Simulation summary

r2SCAN meta-GGA run on monoclinic PtPd₂Ba₄O₁₀ [P2₁/c, no. 14] finished: electron effective mass = 3.60 m_0
r2SCAN meta-GGA run on orthorhombic GaNiLa₂Se₅ [Cmc2₁, no. 36] finished: electron effective mass = 0.73 m_0
r²SCAN+rVV10 run on tetragonal Ca₂Rb₂CsBr₇ [I4/mmm, no. 139] finished: electron effective mass = 0.40 m_0
r²SCAN+rVV10 run on orthorhombic NaK₂I₃ [Immm, no. 71] finished: electron effective mass = 0.33 m_0
r²SCAN+rVV10 run on C8H12Br2Se [C2/c] finished: electron effective mass = 0.74 m_0
r²SCAN+rVV10 run on K2TcBr5Cl [I4mm] finished: electron effective mass = 1.70 m_0
r²SCAN+rVV10 run on BaHoAgSe2S [Cmcm] finished: electron effective mass = 0.59 m_0
r2SCAN meta-GGA run on rhombohedral BiSr₂Tl₃O₈ [R3m, no. 160] finished: electron effective mass = 0.72 m_0
r²SCAN+U+rVV10 run on monoclinic Mn₂KCl₆ [C2/m, no. 12] finished: electron effective mass = 5.90 m_0
r2SCAN meta-GGA run on orthorhombic AlNa₂F₅ [Cmcm, no. 63] finished: electron effective mass = 0.63 m_0
r²SCAN+U run on monoclinic MnRbPO₄ [P2₁, no. 4] finished: electron effective mass = 0.51 m_0
r2SCAN meta-GGA run on BaSi2TeO8 [C2/m] finished: electron effective mass = 0.98 m_0